First-principles data

β-silicon nitride, Sb_N, charge 0, on the N site with 3 Si at 1.73 to 1.74 Å, atom: Si with 3 N at 1.73 to 1.76 Å and 1 Sb at 2.38 Å, 1.9 Å from the defect
functional: DFT (r2SCAN)
remark: leaves out electrons in basins with no nucleus
Bader charge of Si (ground state): 2.39 e
change in the Bader charge of Si (from the perfect crystal): -0.69 e

single Pb adatom on a free-standing pristine 1T-ZrS2 monolayer
functional: rev-vdW-DF2 on r2SCAN+rVV10 geometries
remark: not checked against measurements; may not be converged; assumes that the spin changes freely
barrier to pass through the sheet from where it lands: 4.32 eV

IGZO in P2/m, monoclinic, Li_Zn, Ga and Zn ordered in rows, charge +1, spin 1, about C1 symmetry, nucleus: Ga with 5 O at 1.87 to 2.13 Å, 1.91 Å from the atom with the most spin
functional: hybrid DFT (HSE06)
remark: the isotropic part lacks core polarization
principal ⁶⁹Ga hyperfine value (smallest in size): -39.5 MHz
principal ⁶⁹Ga hyperfine value (middle in size): -40.3 MHz
principal ⁶⁹Ga hyperfine value (largest in size): -41.5 MHz

Mn on the Ti site at the (011) twin boundary in C54 TiSi2, most stable site, one solute atom per 1.13 nm², with a the shortest axis and c the longest
functional: DFT (r2SCAN)
shortest Mn-Si distance from the solute: 2.43 Å
shortest Mn-Ti distance from the solute: 3.17 Å
Bader charge of the Mn solute: 0.34 e
Hirshfeld magnetic moment of the Mn solute: 2.26 μB
Voronoi volume of the Mn solute: 13.6 Å³